According to r²SCAN+rVV10, a neutral In atom on Si's site in H-terminated Si(001)-(2×1) under −3.0% biaxial strain (calculated in a cell of 2.22 square nanometers) has a mean length of the In atom's bonds to the host (in the top atomic layer) of 2.64 Å, a mean length of the In atom's bonds to the host (in the second atomic layer) of 2.55 Å, a mean length of the In atom's bonds to the host (in the third atomic layer (between the dimer rows)) of 2.54 Å, a mean length of the In atom's bonds to the host (in the third atomic layer (under a dimer row)) of 2.54 Å, a mean length of the In atom's bonds to the host (in the fourth atomic layer (between the dimer rows)) of 2.53 Å and a mean length of the In atom's bonds to the host (in the fourth atomic layer (under a dimer row)) of 2.50 Å.